First-principles data

Crystal	Case	Theory	Remark	Result
isolated neutral Be–Mg atom pair	lowest-lying state found, rV(r)/(Z_1Z_2) in atomic units	scalar-relativistic r²SCAN	not checked against measurements	screening function (1.2 Å apart) 0.0203; screening function (1.3 Å apart) 0.0171; screening function (1.4 Å apart) 0.0145; screening function (1.5 Å apart) 0.0122; screening function (1.6 Å apart) 0.00967; screening function (1.8 Å apart) 0.00570
isolated neutral Al–W atom pair	lowest-lying state found, rV(r)/(Z_1Z_2) in atomic units	scalar-relativistic r²SCAN	not checked against measurements; lacks spin-orbit coupling, which matters here	screening function (1.5 Å apart) 0.00143; screening function (1.6 Å apart) 0.000983; screening function (1.8 Å apart) 0.000375; screening function (2 Å apart) 1.2e-05; screening function (2.2 Å apart) -0.000183; screening function (2.4 Å apart) -0.000308
isolated neutral Zn–Cs atom pair	lowest-lying state found, rV(r)/(Z_1Z_2) in atomic units	scalar-relativistic r²SCAN	not checked against measurements	screening function (1.3 Å apart) 0.00285; screening function (1.4 Å apart) 0.00213; screening function (1.5 Å apart) 0.00160; screening function (1.6 Å apart) 0.00121; screening function (1.8 Å apart) 0.000715; screening function (2 Å apart) 0.000440
isolated neutral K–Cd atom pair	lowest-lying state found, rV(r)/(Z_1Z_2) in atomic units	scalar-relativistic r²SCAN	not checked against measurements	screening function (3.25 Å apart) -1.14e-05; screening function (3.5 Å apart) -3.35e-05
isolated neutral P–La atom pair	lowest-lying state found, rV(r)/(Z_1Z_2) in atomic units	scalar-relativistic r²SCAN	not checked against measurements; r2SCAN's free La atom has a configuration that isn't the lowest in CCSD(T)	screening function (1 Å apart) 0.0125; screening function (1.1 Å apart) 0.00939; screening function (1.2 Å apart) 0.00688; screening function (1.3 Å apart) 0.00490; screening function (1.4 Å apart) 0.00337; screening function (1.5 Å apart) 0.00223
isolated neutral B–Sn atom pair	lowest-lying state found, rV(r)/(Z_1Z_2) in atomic units	scalar-relativistic r²SCAN	not checked against measurements	screening function (0.4 Å apart) 0.110; screening function (0.45 Å apart) 0.0921; screening function (0.5 Å apart) 0.0773; screening function (0.6 Å apart) 0.0534; screening function (0.7 Å apart) 0.0365; screening function (0.8 Å apart) 0.0254
isolated neutral P–Hg atom pair	lowest-lying state found, rV(r)/(Z_1Z_2) in atomic units	scalar-relativistic r²SCAN	not checked against measurements	screening function (0.25 Å apart) 0.160; screening function (0.3 Å apart) 0.123; screening function (0.35 Å apart) 0.0970; screening function (0.4 Å apart) 0.0772; screening function (0.45 Å apart) 0.0617; screening function (0.5 Å apart) 0.0498
isolated neutral N–Ti atom pair	lowest-lying state found, rV(r)/(Z_1Z_2) in atomic units	scalar-relativistic r²SCAN	not checked against measurements	screening function (0.1 Å apart) 0.505; screening function (0.125 Å apart) 0.442; screening function (0.15 Å apart) 0.390; screening function (0.2 Å apart) 0.304; screening function (0.25 Å apart) 0.237; screening function (0.3 Å apart) 0.188
isolated neutral Mo–Tl atom pair	lowest-lying state found, rV(r)/(Z_1Z_2) in atomic units	scalar-relativistic r²SCAN	not checked against measurements; lacks spin-orbit coupling, which matters here	screening function (1.1 Å apart) 0.00412; screening function (1.2 Å apart) 0.00298; screening function (1.3 Å apart) 0.00218; screening function (1.4 Å apart) 0.00160; screening function (1.5 Å apart) 0.00115; screening function (1.6 Å apart) 0.000823
isolated neutral F–As atom pair	lowest-lying state found, rV(r)/(Z_1Z_2) in atomic units	scalar-relativistic r²SCAN	not checked against measurements	screening function (0.45 Å apart) 0.0860; screening function (0.5 Å apart) 0.0701; screening function (0.6 Å apart) 0.0482; screening function (0.7 Å apart) 0.0339; screening function (0.8 Å apart) 0.0228; screening function (0.9 Å apart) 0.0146
isolated neutral Be–Tl atom pair	lowest-lying state found, rV(r)/(Z_1Z_2) in atomic units	scalar-relativistic r²SCAN	not checked against measurements	screening function (0.15 Å apart) 0.300; screening function (0.2 Å apart) 0.222; screening function (0.25 Å apart) 0.172; screening function (0.3 Å apart) 0.137; screening function (0.35 Å apart) 0.109; screening function (0.4 Å apart) 0.0877
isolated neutral B–W atom pair	lowest-lying state found, rV(r)/(Z_1Z_2) in atomic units	scalar-relativistic r²SCAN	not checked against measurements	screening function (0.45 Å apart) 0.0668; screening function (0.5 Å apart) 0.0540; screening function (0.6 Å apart) 0.0364